Simulation summary

formula & space group & functional & D$_{calc}$ [g/cm3] & decomposition energy ΔE$_{d}$ (compound minus competing phases) [meV per atom] & crystal binding energy relative to isolated atoms [eV atom⁻¹] \\
\hline
Cs2Ac3SbPo4 & R-3m & r2SCAN+rVV10 & 6.87 & 5 & 4.08 \\